Calculated properties

1. dual cation-doped m-ZrO2 (P21/c) with La on 6.25% and Sc on 6.25% of cation sites and charge-compensating vacancies on 3.12% of O sites, fully relaxed, single Zr28La2Sc2O62 SQS: r2SCAN+rVV10 (remark: not checked against measurements) Hill bulk modulus 148 GPa, Hill shear modulus 80 GPa
2. amorphous ternary oxide containing indium and zinc in a mole ratio of 5 to 1, In atom (with a share of the trapped electrons; neighbours O at 2.09, 2.12, 2.18 and 2.25 Å; nearest metal In at 2.94 Å; 1.93 Å from the defect) at an O vacancy with one H 2.8 Å away (charge -1; as H on metal; the missing O was bonded to 3 In; the metals nearest to the vacant site are In at 1.5 Å, In at 1.9 Å, In at 2.3 Å, In at 2.8 Å and In at 3.4 Å): LAK on r2SCAN geometries (remark: such values missed their lab check, which had only other elements; a learned potential made the glass; metals trap two of the electrons, and in HSE06 such forms are almost never as stable as charge +1; the sign means little, as η is near 1) quadrupole coupling C_Q of ¹¹⁵In -193 MHz, field-gradient asymmetry η 0.86